First-principles data

According to HSE06 on r2SCAN+rVV10 geometries, monoclinic (P21/c) HfO2 with Sn on 6.25% of the cation sites (stress-free, one quasi-random Hf30Sn2O64 cell) (remark: not checked against measurements) has an energy relative to the polar orthorhombic Pca2_1 phase of -65.4 meV per formula unit.